DFT results

We ran r2SCAN meta-GGA on H_i near the a-Y2O3/a-SiO2 interface (distance to interface 1 = 2.0 Å, in a-SiO2, CN(O) = 1 at q = +1, CN(Si) = 1 at q = -1) (remark: one site in one model; includes a wider rearrangement of the stack; not converged with the cell's size; the same calculation in HSE06 missed its lab check) and found that its E(+1/-1) − EV, with EV of amorphous Y2O3 is 2.37 eV.